Relaxed structures from a DFT study of these cases:
- solid Ti(C12H14NO)2(NMe2)2 (C12H14NO has SMILES CC([O-])=CC(C)=Nc1ccc(C)cc1); molecular crystal, hypothetical packing copied from the Hf analogue
- gaseous Ti(C12H14NO)2(NMe2)2 (C12H14NO has SMILES CC([O-])=CC(C)=Nc1ccc(C)cc1); hypothetical packing copied from the Hf analogue

They can include metastable forms, forms that only their symmetry keeps from distorting, and reference structures, such as a clean host or a free molecule. Many lattices were held, and may come from another functional.

The crystal (TiC28H40N4O2), relaxed in rev-vdW-DF2 with the lattice free:
{"group": "P2_1/c", "cell": {"a": 17.761, "b": 9.065, "c": 16.885, "beta": 96.78}, "sites": [["C", "4e", 0.015, 0.2004, 0.464], ["C", "4e", 0.0397, 0.1351, 0.0852], ["C", "4e", 0.0609, 0.2439, 0.5411], ["C", "4e", 0.0797, 0.0968, 0.1583], ["C", "4e", 0.0983, 0.6093, 0.8492], ["C", "4e", 0.1009, 0.7181, 0.2427], ["C", "4e", 0.1248, 0.163, 0.5728], ["C", "4e", 0.1349, 0.1332, 0.8192], ["C", "4e", 0.1428, 0.1794, 0.1898], ["C", "4e", 0.1655, 0.2007, 0.6458], ["C", "4e", 0.1823, 0.228, 0.3252], ["C", "4e", 0.1825, 0.6207, 0.509], ["C", "4e", 0.2238, 0.2013, 0.4015], ["C", "4e", 0.2319, 0.5688, 0.582], ["C", "4e", 0.2676, 0.0786, 0.422], ["C", "4e", 0.2965, 0.014, 0.0773], ["C", "4e", 0.3104, 0.0615, 0.5035], ["C", "4e", 0.3145, 0.646, 0.3423], ["C", "4e", 0.3441, 0.6745, 0.2087], ["C", "4e", 0.3469, 0.0635, 0.1443], ["C", "4e", 0.3857, 0.2407, 0.3048], ["C", "4e", 0.3888, 0.0932, 0.2808], ["C", "4e", 0.417, 0.1459, 0.1261], ["C", "4e", 0.4367, 0.206, 0.8676], ["C", "4e", 0.4433, 0, 0.3214], ["C", "4e", 0.4516, 0.7384, 0.5258], ["C", "4e", 0.492, 0.2027, 0.4081], ["C", "4e", 0.494, 0.0548, 0.3838], ["H", "4e", 0.0099, 0.5696, 0.4379], ["H", "4e", 0.0154, 0.7046, 0.5651], ["H", "4e", 0.0284, 0.6172, 0.0261], ["H", "4e", 0.0461, 0.5527, 0.821], ["H", "4e", 0.0508, 0.1519, 0.4218], ["H", "4e", 0.052, 0.7335, 0.704], ["H", "4e", 0.0625, 0.0022, 0.1918], ["H", "4e", 0.0765, 0.6351, 0.2805], ["H", "4e", 0.0786, 0.6972, 0.8875], ["H", "4e", 0.0837, 0.1449, 0.7761], ["H", "4e", 0.1184, 0.1045, 0.8781], ["H", "4e", 0.1243, 0.5807, 0.5119], ["H", "4e", 0.1312, 0.5288, 0.8877], ["H", "4e", 0.1371, 0.662, 0.2035], ["H", "4e", 0.1434, 0.0689, 0.5393], ["H", "4e", 0.1675, 0.0397, 0.7993], ["H", "4e", 0.18, 0.7425, 0.5085], ["H", "4e", 0.2025, 0.5828, 0.4534], ["H", "4e", 0.2155, 0.1368, 0.6692], ["H", "4e", 0.2187, 0.2169, 0.948], ["H", "4e", 0.2859, 0.6967, 0.3897], ["H", "4e", 0.2946, 0.5299, 0.334], ["H", "4e", 0.2971, 0.5459, 0.0294], ["H", "4e", 0.2978, 0.151, 0.5438], ["H", "4e", 0.3114, 0.0408, 0.018], ["H", "4e", 0.3291, 0.5577, 0.1933], ["H", "4e", 0.3341, 0.7402, 0.1538], ["H", "4e", 0.3423, 0.1869, 0.7745], ["H", "4e", 0.3716, 0.0613, 0.4976], ["H", "4e", 0.3762, 0.641, 0.3637], ["H", "4e", 0.3951, 0.7241, 0.5457], ["H", "4e", 0.4062, 0.6751, 0.2284], ["H", "4e", 0.4179, 0.2411, 0.6502], ["H", "4e", 0.4194, 0.1521, 0.0615], ["H", "4e", 0.4329, 0.0904, 0.8856], ["H", "4e", 0.4444, 0.687, 0.9739], ["H", "4e", 0.4453, 0.6157, 0.8035], ["H", "4e", 0.4635, 0.0194, 0.5856], ["H", "4e", 0.4685, 0.0907, 0.1547], ["H", "4e", 0.4691, 0.6295, 0.5055], ["N", "4e", 0.143, 0.6706, 0.791], ["N", "4e", 0.184, 0.1377, 0.2639], ["N", "4e", 0.3008, 0.7304, 0.2693], ["N", "4e", 0.3351, 0.037, 0.2187], ["O", "4e", 0.2097, 0.6097, 0.6495], ["O", "4e", 0.2746, 0.5305, 0.8729], ["Ti", "4e", 0.2392, 0.5898, 0.764]]}

A free molecule (28 C, 40 H, 4 N, 2 O and 1 Ti atoms), relaxed in rev-vdW-DF2:
75
pbc="F F F"
H 1.57 -0.908 2.388
H 3.26 -0.715 -1.556
H -3.627 0.621 -0.244
H -0.549 1.167 2.702
H 2.994 -2.876 2.908
H 4.698 -2.676 -1.04
H -4.792 2.652 0.593
H -1.699 3.204 3.535
H 1.448 3.737 0.788
H -0.96 -3.614 1.647
H -0.918 4.398 -1.668
H -0.342 5.005 -0.079
H -1.847 4.035 -0.201
H 0.386 -4.995 0.287
H 0.292 -4.56 -1.453
H 1.706 -4.07 -0.5
H 4.446 -4.676 2.14
H 5.864 -3.774 1.566
H 4.936 -4.769 0.429
H -4.719 4.043 3.498
H -4.671 4.759 1.876
H -3.337 5.047 3.021
H 2.997 1.383 2.389
H 3.378 2.868 1.481
H 3.965 1.271 0.917
H -3.281 -1.097 2.495
H -1.817 -1.085 3.481
H -2.491 -2.643 2.94
H 0.701 -0.318 -4.859
H 0.183 -1.58 -3.694
H 1.922 -1.263 -3.962
H 1.56 1.814 -3.991
H 2.859 0.924 -3.16
H 1.788 2.01 -2.227
H -2.521 -0.138 -4.225
H -1.616 1.218 -3.476
H -3.318 0.914 -3.022
H -2.94 -2.16 -2.893
H -3.835 -1.168 -1.717
H -2.47 -2.181 -1.167
O -0.573 1.852 -1.039
O 0.165 -1.958 -0.993
C 2.278 -1.285 1.645
C 3.226 -1.18 -0.569
C -3.223 1.179 0.603
C -1.497 1.483 2.258
C 3.075 -2.395 1.929
C 4.023 -2.284 -0.273
C -3.865 2.324 1.074
C -2.143 2.631 2.716
C 1.087 2.813 0.336
C -0.821 -2.746 1.002
C 2.354 -0.658 0.396
C -2.037 0.738 1.202
C -0.068 2.88 -0.421
C -0.044 -2.91 -0.13
C 3.967 -2.911 0.98
C -3.343 3.069 2.14
C 1.858 1.634 0.563
C -1.468 -1.536 1.39
N 1.515 0.45 0.085
N -1.36 -0.412 0.703
N 0.891 0.192 -2.809
N -1.898 -0.446 -2.221
C -0.826 4.165 -0.595
C 0.616 -4.22 -0.456
C 4.844 -4.095 1.295
C -4.051 4.294 2.656
C 3.122 1.806 1.379
C -2.314 -1.602 2.644
C 0.921 -0.786 -3.876
C 1.81 1.281 -3.048
C -2.353 0.426 -3.283
C -2.818 -1.534 -1.983
Ti -0.25 -0.064 -1.247

A free molecule (28 C, 40 H, 4 N, 2 O and 1 Ti atoms), relaxed in rev-vdW-DF2:
75
pbc="F F F"
H -0.419 -3.408 1.344
H 2.708 -1.172 -0.573
H -1.07 3.516 -0.296
H 1.551 0.862 -2.426
H 1.278 -4.641 2.68
H 4.408 -2.39 0.768
H -1.639 4.667 -2.425
H 0.977 1.998 -4.559
H -1.124 -1.538 -3.614
H 3.166 1.389 2.176
H -2.601 1.568 -3.233
H -3.873 0.412 -2.796
H -2.779 0.049 -4.173
H 2.986 -0.064 4.027
H 1.295 -0.224 4.611
H 2.016 -1.525 3.645
H 3.676 -5.337 2.919
H 4.157 -3.782 3.623
H 4.968 -4.373 2.16
H 0.049 4.008 -5.693
H -0.998 5.143 -4.804
H -1.65 3.6 -5.388
H 0.201 -3.303 -3.303
H 0.674 -3.867 -1.669
H 1.695 -2.714 -2.53
H 2.165 3.661 -0.33
H 3.2 2.358 -0.916
H 3.485 3.035 0.707
H -2.69 -3.323 0.846
H -2.659 -2.198 -0.543
H -4.053 -2.208 0.579
H -2.191 -0.606 3.312
H -2.322 -2.381 3.144
H -3.758 -1.356 2.865
H -3.491 2.804 0.949
H -3.805 1.907 2.46
H -3.777 1.041 0.889
H -1.676 2.625 3.455
H -1.366 3.618 2.009
H -0.162 2.403 2.529
O -1.938 0.311 -0.989
O 0.253 -0.188 2.175
C 0.645 -3.201 1.211
C 2.399 -1.947 0.133
C -0.612 3.198 -1.235
C 0.861 1.71 -2.429
C 1.602 -3.882 1.962
C 3.348 -2.629 0.894
C -0.931 3.833 -2.434
C 0.53 2.347 -3.624
C -1.06 -1.192 -2.582
C 2.186 1.11 1.79
C 1.036 -2.232 0.279
C 0.299 2.135 -1.219
C -1.897 -0.16 -2.201
C 1.45 0.192 2.516
C 2.97 -3.61 1.82
C -0.37 3.421 -3.651
C -0.127 -1.855 -1.731
C 1.762 1.736 0.58
N 0.059 -1.513 -0.468
N 0.605 1.465 0.001
N -2.301 -1.286 1.325
N -1.883 1.59 1.621
C -2.84 0.494 -3.171
C 1.983 -0.432 3.775
C 3.995 -4.315 2.669
C -0.757 4.079 -4.949
C 0.647 -3.001 -2.347
C 2.708 2.757 -0.015
C -2.946 -2.292 0.513
C -2.657 -1.408 2.723
C -3.302 1.841 1.472
C -1.238 2.596 2.433
Ti -1.036 0.075 0.729
